DFT results

Compound; Symmetry; Functional; Remark; net magnetization [Bohr magnetons per atom]
FeMoF₇; Imma, #74; r2SCAN+U; -; 0.00
Ti₃NbP₅; C2/c, #15; r2SCAN+rVV10; -; 0.00
FePb₂Sb; I4/mmm, #139; r2SCAN+rVV10; the magnetic order is undecided; 0.00
Al₂V₂BO₈; P2₁, #4; hybrid DFT (HSE06); the magnetic order is undecided; 0.23
Na₂CoAlO₄; Pc, #7; DFT (r2SCAN); -; 0.00
Co3Pd9Te8; C2; DFT (r2SCAN); -; 0.00
La₂NbO₄; P2/m, #10; DFT (r2SCAN); -; 0.00
PbFe₂O₄; P1, #1; HSEsol; -; 0.00
Mn₉Ir₄Pd₇; P4/m, #83; DFT (r2SCAN); -; 0.17
TaIrSe₄; Pmn2₁, #31; r2SCAN+rVV10; -; 0.00
CuCd₄O₅; P1̄, #2; r2SCAN+U; -; 0.00
In₂Sn₂S₅; Cmc2₁, #36; r2SCAN+rVV10; -; 0.00
Ta₂VO₇; Cc, #9; r2SCAN+U+rVV10; the magnetic order is undecided; 0.10
Nb₅Se₄; I4/m, #87; DFT (r2SCAN); -; 0.00
In₃C₂F; I4/mmm, #139; DFT (r2SCAN); -; 0.00
CaLaFeO₄; P4/nmm, #129; hybrid DFT (HSE06); -; 0.00
Cu2AgIn3; Cm; DFT (r2SCAN); -; 0.00
BaB₅O₇N; P2₁, #4; DFT (r2SCAN); -; 0.00
Al₂SeF₄; C2/m, #12; r2SCAN+rVV10; -; 0.00
GaP3N6; Pna21; r2SCAN+rVV10; -; 0.00
Gd₄O₅; P3̄m1, #164; DFT (r2SCAN); the magnetic order is undecided; 0.42
LuZrFe₈B₂; P6/mmm, #191; DFT (r2SCAN); -; 1.37
Li₃AlS₂; P3m1, #156; DFT (r2SCAN); -; 0.00
K₂Mn(CO₃)₂(O₂); P1̄, #2; r2SCAN+U; -; 0.00